Q: What does a calculation of Eu²⁺'s light (r2SCAN+U ΔSCF and a learned potential's force constants) give for Li2SrBr4 (Imma)?
A: The full width at half maximum of Eu2+ emission (300 K) is 246 meV.